At the r2SCAN+rVV10 level, As2Se2S (space group No. 160) shows a sulfur electric field gradient (Vzz) of -5.31 ×10²¹ V/m², an EFG asymmetry parameter η at the S site of 0.00, an unsigned quadrupole coupling constant (QCC) of S of 8.92 MHz and a maximum sulfur nuclear quadrupole resonance (NQR) frequency of 4.46 MHz.
According to r²SCAN, BaAuSn2 (space group No. 63) has a barium electric field gradient (Vzz) of -3.11 ×10²¹ V/m², an EFG asymmetry parameter η at the Ba site of 0.98, an unsigned quadrupole coupling constant (QCC) of Ba of 17.8 MHz and a maximum barium nuclear quadrupole resonance (NQR) frequency of 10.2 MHz.